Simulation summary

the reaction dmap* → CH3N(CH3)CH2C(CH3)O* + H* on Ni-terminated δ-Ni2Si(100) (axes b < a < c) precovered with 15.3 Si per nm², 1.05 nm² cell, dmap: 1-dimethylamino-2-propoxide / r2SCAN+rVV10//rev-vdW-DF2 (remark: the same calculation in rev-vdW-DF2 missed its lab check on clean surfaces' barriers; the surface itself rearranges; a structure isn't fully relaxed) / E$_a$,rev (from separately adsorbed products): 1.64 eV
gaseous BOF2, name: difluorooxoboron / binary-encounter-Bethe (BEB) theory on G0W0 levels//ωB97X-D3(BJ) (remark: not checked against measurements) / total electron-impact ionization cross section Q$_{ion}$(200 eV): 4.61 Å² / total electron-impact ionization cross section Q$_{ion}$(500 eV): 3.06 Å² / total electron-impact ionization cross section Q$_{ion}$(1000 eV): 1.95 Å²